DFT results

Within scalar-relativistic MP2, an isolated pair of neutral Rh atoms (lowest electronic state found, relative to the separate atoms) (remark: not checked against measurements; far from CCSD(T), as second order isn't enough) is found to have an interaction energy (1.5 Å apart) of 11.62 eV, an interaction energy (1.6 Å apart) of 4.322 eV, an interaction energy (1.8 Å apart) of -2.753 eV, an interaction energy (2 Å apart) of -4.927 eV and an interaction energy (2.2 Å apart) of -5.475 eV.